| Compound | Space group | Case | Functional | Remark | Result |
|---|---|---|---|---|---|
| orthorhombic Fe₂GeO₅ | Cmcm, no. 63 | - | HSE12 | - | max. atomic spin moment ms 4.161 μB |
| hexagonal Ta₂Fe₃Ga | P6₃/mmc, no. 194 | Pb_Ga center, substitution level 1/6 | mTASK | - | electronic density of states near the Fermi level (within about 0.4 eV) 0.663 states/eV per atom; spin polarization near the Fermi level 33.66 %; total spin magnetic moment of the cell 33.98 μB; max. atomic spin moment ms 2.543 μB |
| monoclinic CrTi₂Te₄ | C2/m, no. 12 | (110) slab, t_film = 7.2 Å | PBEsol | - | surface energy σ 0.71 J/m² |
| YNbO4 | P2/c | (010) surface, 10.8 Å film | HSEsol | - | EA 3.39 eV |
| tetragonal SrAuAs | I4₁md, no. 109 | (110) slab, t_film = 6.2 Å | PBEsol | - | EA 3.20 eV |
| SbGaTe3 | P21/m | sheet, 1 layer | HSEsol | - | calculated energy gap 0.66 eV |
| trigonal BaYCu₂Ge₂ | P3̄m1, no. 164 | Ca_Ba center, substitution level 1/4 | PBEsol | - | electronic density of states near the Fermi level (within about 0.4 eV) 0.417 states/eV per atom |
| tetragonal MgZnSe₂ | I4̄2d, no. 122 | (110) slab, t_film = 4.1 Å | HSE06 | - | surface energy σ 0.34 J/m² |
| cubic CoCuAl₂ | Fm3̄m, no. 225 | (110) slab, t_film = 6.1 Å | LDA | doubtful: it includes the strain energy of another functional's geometry | surface energy σ 1.74 J/m² |
| tetragonal Sc₅Pt₄Zn | P4/mmm, no. 123 | Au_Pt center (next to 5 Pt, 8 Sc and 1 Zn), substitution level 1/16 | r²SCAN | - | lattice parameter a 3.359 Å; unit cell dimension c 15.86 Å; avg. dopant–NN distance (14 neighbors) 3.064 Å; volume change per atom 0.445 % |
| Co₃PtNi₂ | - | (001)-oriented slab, thickness ≈ 10 Å, Fe substituted for the outermost Co | r²SCAN | - | electronic density of states near the Fermi level (within about 0.2 eV) 0.850 states/eV per atom; max. atomic spin moment ms 3.208 μB |
| trigonal Zn₈S₃Se₃Te₂ | P3m1, no. 156 | neutral v_Zn center (site 4 of 8), supercell size: 48 atoms | HSE06 | doubtful | total spin magnetic moment of the cell 0.000 μB |
| tetragonal SrCu₂O₄ | I4₁/a, no. 88 | Pt_Cu center, substitution level 1/8 | r²SCAN | - | energy of substitution 0.22 eV |
| ScMo5 | C2/m | (100) surface, 14.3 Å film | PBEsol | - | electronic density of states near the Fermi level (within about 0.2 eV) 0.949 states/eV per atom |
| tetragonal PbSnO₃ | I4/mcm, no. 140 | - | r²SCAN | - | enthalpy of formation -1.60 eV atom⁻¹ |
| monoclinic InAlS₃ | C2/m, no. 12 | neutral Alᵢ center, supercell size: 30 atoms | mBEEF | - | calculated widest band gap in the vicinity of the Fermi level 0.553 eV; calculated energy gap between occupied and unoccupied states 0.512 eV |
| NbIr4Al5 | P4/mmm | (110) surface, 8.4 Å film | MS-B86bl | - | electronic density of states near the Fermi level (within about 0.2 eV) 0.430 states/eV per atom |
| triclinic Au₈ZnAl₂ | P1̄, no. 2 | (100) slab, t_film = 9.0 Å | r2SCAN+SOC | doubtful: the cells may differ in a second way, such as a distortion that only some of them made, so their differences needn't come from the stated change | vacuum work function 4.69 eV |
| tetragonal FeNiCu₂ | P4mm, no. 99 | (110) slab, t_film = 7.1 Å | rMS-RPBEl | - | vacuum work function 4.41 eV |
| tetragonal Hf₅Se₄ | I4/m, no. 87 | - | r2SCAN+SOC | - | electronic density of states near the Fermi level (within about 0.4 eV) 0.480 states/eV per atom |
| tetragonal Y₄Au₃Zn | P4/mmm, no. 123 | - | BEEF-vdW | - | electronic density of states near the Fermi level (within about 0.4 eV) 0.789 states/eV per atom |
| tetragonal Sc₅PtIn₄ | P4/mmm, no. 123 | - | r2SCAN+SOC | - | volume 21.4 Å^3/atom |
| tetragonal Pd₇AlGe₂ | I4/mmm, no. 139 | As_Ge center, substitution level 1/6 | PBEsol | - | energy of substitution 0.30 eV |
| cubic RhSbSe | P2₁3, no. 198 | Pb_Sb center, substitution level 1/16 | PBEsol | - | energy of substitution 1.22 eV |